First-principles data

Measurements on MnTe (P63/mmc) find a formation enthalpy of -26.6 kcal/mol (298 K, calorimetry). When rock-salt MnTe is calculated with r2SCAN+rVV10, the enthalpy of formation is -0.51 eV atom⁻¹.
Experiment gives FeAs (Pnma) a formation enthalpy of -43.51 kJ/mol (westerveldite, 298.15 K). We ran r2SCAN on westerveldite (FeAs) and found that its enthalpy of formation is -0.10 eV atom⁻¹.